First-principles data

With DD-PBE0 on HSE06 geometries, we obtain for a vanadium dopant on a Mg site in rock-salt MgO (charge +2, spin 1/2, about D4h symmetry, nucleus: Mg with 6 O at 2.06 to 2.13 Å, 3.01 Å from the atom with the most spin, mean of 4 alike) (remark: the isotropic part lacks core polarization) an isotropic hyperfine constant a(²⁵Mg) of -1.27 MHz and a ²⁵Mg axial hyperfine parameter b (A∥ = a + 2b) of -0.21 MHz.

With PBEsol on HSE06 geometries, we obtain for a defect pair of a Mg dopant on an Al site and a Mg dopant on an Al site (Mg_Al–Mg_Al) in wurtzite AlN in P63mc, no. 186 (charge +1, spin 3/2, about C1 symmetry, nucleus: Mg with 4 N at 1.97 to 2.12 Å, part of the defect, 2.09 Å from the atom with the most spin) (remark: not a gapped ground state in this method; the isotropic part lacks core polarization) an isotropic hyperfine constant a(²⁵Mg) of 2.85 MHz and a ²⁵Mg axial hyperfine parameter b (A∥ = a + 2b) of 0.42 MHz.

With r2SCAN on HSE06 geometries, we obtain for a defect pair of a F dopant on an O site and a Mg dopant on an Al site (F_O–Mg_Al) in θ-Al2O3 in C2/m, no. 12 (charge -1, spin 1/2, on the O site with 3 Al at a mean 1.83 Å and the Al site with 6 O at a mean 1.93 Å, about C1 symmetry, nucleus: Mg with 5 O at 1.97 to 2.16 Å and 1 F at 2.14 Å, part of the defect, 3.23 Å from the atom with the most spin) (remark: this charge is never the stable one; the isotropic part lacks core polarization) an isotropic hyperfine constant a(²⁵Mg) of -3.01 MHz and a ²⁵Mg axial hyperfine parameter b (A∥ = a + 2b) of -0.39 MHz.